Pb6STeSe4 (Cm) was studied in LDA (remark: doubtful: it includes the strain energy of another functional's geometry), where its mixing enthalpy with respect to C2/m Pb6STe5 and C2/m Pb6SSe5 equals 3.751 meV per atom.

A neutral Sb vacancy (V_Sb) in Sc6Sb2P (P-62m) (27-atom cell, chemical potentials of the pure elements) was studied in WC (remark: doubtful: it includes the strain energy of another functional's geometry), where its E_form equals 4.00 eV.

Se-site Cl (Cl_Se) (site 2 of 6) in HfZr3Se6Te2 (P3m1) (1-in-24 replacement) was studied in HSE06+D3(BJ), where its electronic density of states near the Fermi level (within about 0.4 eV) equals 0.181 states/eV per atom.

A neutral I vacancy (V_I) in Ca2BiI (R-3m) (28-atom host supercell) was studied in B3LYP, where its computed max. energy gap near EF equals 1.034 eV, its computed HOMO-LUMO energy gap ΔEHL equals 1.034 eV, its net magnetic moment of the simulation cell (spin only) equals 1 μB and its maximum local spin moment equals 0.014 μB.

Within PET-OMat-S (machine-learned potential), Nb2WCrC2 (P4mm) is found to have a Hill-averaged shear modulus GH of 145.1 GPa, a Young's modulus E in the Hill approximation of 366.9 GPa, an elastic stiffness constant C11 of 424.4 GPa, an elastic stiffness constant C12 of 205.1 GPa, an elastic stiffness constant C13 of 145.1 GPa and an elastic stiffness constant C33 of 498.0 GPa.

Within HSE, the (110) surface plane of BaCaZnIn (F-43m) (13.9 Å thick layer) (remark: doubtful) is found to have an electronic density of states near the Fermi level (within about 0.2 eV) of 0.711 states/eV per atom.

Within GGA-PBEsol, the (010) surface of Rb4Hg2O (C2/m) (8.5 Å film) (remark: doubtful: the cells may differ in a second way, such as a distortion that only some of them made, so their differences needn't come from the stated change) is found to have a surface energy γ of 0.16 J/m^2.

Within r²SCAN, the (110) surface plane of L21 HfNi2Al (8.5 Å thick layer) is found to have a work function Φ of 4.08 eV.

Within HSE, the (10-10) surface plane of Co5Ni (P-62m) (14.8 Å thick layer) (remark: doubtful: it includes the strain energy of another functional's geometry) is found to have a surface energy γ of 0.80 J/m^2.

Within LDA, the (10-10) surface plane of Hf2Ni4ZnAl (P-3m1) (10.5 Å thick layer) is found to have a work function Φ of 3.69 eV.

Within PET-MAD-S 1.6 (machine-learned potential), a neutral W vacancy (V_W) in W2Mo5 (I4/mmm) (Mo-rich environment, 35 atoms per supercell) is found to have an E_form of 2.70 eV.

A (100) surface slab of Ta4W (~7 Å slab cut parallel to the {210} planes of the cubic parent structure) was studied in WC, where its electronic density of states near the Fermi level (within about 0.2 eV) equals 0.974 states/eV per atom.

The (101) surface plane of LaY5Al4 (P4/mmm) (10.5 Å thick layer) was studied in optB88-vdW, where its work function Φ equals 3.66 eV.

Within GGA-PBEsol, a (001) surface slab of ordered Mg0.5Zn0.5O (thickness ≈ 12 Å, indexed as {110} in the underlying cubic cell, Cu substituted for the outermost Zn) is found to have a nearest-neighbor distance averaged over all atoms of 2.054 Å, an out-of-plane distance between the outermost atoms of 10.26 Å and a nearest-neighbor distance between a substituted site and the rest of the film of 2.031 Å.

Pt-site Mn (Mn_Pt) in PtAuAgZn (P4mm) (1-in-8 replacement) was studied in MACE-MPA-0 (machine-learned potential), where its substitution energy E_sub equals 0.50 eV.

Within GGA-PBEsol, the (001) surface of NaHF2 (Pnnm) (8.6 Å film) is found to have a surface energy γ of 0.30 J/m^2.